DFT results

We ran DFT-PBEsol on D022 Al₃Nb and found that its energy of formation is -0.43 eV/atom.
We ran hybrid DFT (HSE06) on Ta2Pd5Ir5 [P2/c] (2 + 2 superlattice) and found that its energy of formation is -0.43 eV/atom.
When CaSSeY [No. 99] (SL with (m, n) = (4, 4)) is calculated with DFT (r2SCAN), the energy of formation is -2.25 eV/atom.
We ran TM on Fe₃Ir [No. 194] (remark: doubtful: it includes the strain energy of another functional's geometry) and found that its energy of formation is 0.07 eV/atom.
We ran DFT (r2SCAN) on Co3Pt [I4/mmm] and found that its energy of formation is -0.09 eV/atom.
We ran PET-OMat-S (machine-learned potential) on SnTe₂Zn [No. 164] (SL with (m, n) = (3, 3)) and found that its energy of formation is -0.23 eV/atom.
We ran r2SCAN-L on TlRbLi2TeSe [Pmm2] (3 + 3 superlattice) (remark: doubtful: it includes the strain energy of another functional's geometry) and found that its energy of formation is -1.05 eV/atom.
We ran PET-OMat-S (machine-learned potential) on Cr₂Se₂Te₂Ti [No. 11] (SL with (m, n) = (2, 2)) and found that its energy of formation is -0.51 eV/atom.